Computed values

Rb8AgAuBr6 [Immm] by hybrid DFT (HSE06) => density 3.475 g/cm³, mean distance to the nearest neighbour 3.496 Å, lattice constant a 9.950 Å, lattice constant b 9.995 Å, lattice constant c 14.11 Å, mean distance from the Rb site to its 6 nearest neighbours 3.527 Å